Calculated properties

[DD-PBE0 on HSE06 geometries] m-hafnium dioxide, Au replacing Hf, charge -2, spin 1/2, about C1 symmetry, nucleus: Hf with 7 O at 2.05 to 2.29 Å, 3.04 Å from the atom with the most spin (remark: hardly checked against measurements for such a metal; the isotropic part lacks core polarization): isotropic hyperfine coupling constant of ¹⁷⁷Hf = -5.20 MHz, axial part (A∥ − A_iso)/2 of the ¹⁷⁷Hf hyperfine tensor = -0.24 MHz